DFT results

We ran a mean-field microkinetic model on r²SCAN+rVV10//rev-vdW-DF2 (worse than guessing on published processes) on the thermal ALD cycle MoO2Br2 / purge / (CH3)3CNH2 / purge for Mo on Mo(110) (doses: 10 Pa for 2 s then 100 Pa for 10 s, with 5 s purges) (remark: this model missed its lab check; saturation is unsure, as dense layers rebuild the surface; no growth of Mo, with solid MoO2 favoured; that may be false, as this functional puts deposition too far uphill) and found that its net Mo growth per cycle at 400 °C is 0.00 atoms/nm².